PBE gives InAgAuPd (F4̄3m, #216) (remark: doubtful: it includes the strain energy of another functional's geometry) a formation energy from the elements of -0.2 eV/atom.
r2SCAN predicts that HfLi₅NAs₂ (P4/mmm, #123) (remark: doubtful: the k-mesh, or the interpolation on it, may be too coarse) has a density of states within about 0.2 eV of the Fermi energy of 0.083 states/eV per atom.
PBE+D3(BJ) predicts that MoTaAs₂I₂ (Cm, #8) (uniaxially strained by -2% along [010]) has an average volume per atom of 22 Å³ per atom.
r2SCAN gives Ru₂HoGe₂ (I4/mmm, #139) a calculated band gap E_g of 0.0 eV.
EAM (force field) gives NiPtCo (P3m1, #156) a Hill shear modulus of 57.77 GPa, a VRH Young's modulus of 157.1 GPa, an elastic tensor component C11 of 288.2 GPa, an elastic tensor component C12 of 155.9 GPa, an elastic tensor component C13 of 129.4 GPa and an elastic tensor component C33 of 280.6 GPa.
PBE predicts that Zn₃Cr₂Li₃ (P4mm, #99) (+1% (001) biaxial strain) has an out-of-plane strain normal to (001) of -1.472 %.
PET-OMat-S (machine-learned potential) gives CaBiI (Fmmm) (remark: without LO-TO splitting) a maximum zone-center phonon frequency (no LO-TO splitting) of 186 1/cm.
Tersoff (force field) predicts that ordered Si₀.₂₅Ge₀.₇₅ (P3m1, #156) (+1% (0001) biaxial strain) has an elastic strain energy of 2.587 meV atom⁻¹ and a mean in-plane stress σ_∥ (positive = tensile) of 1.861 GPa.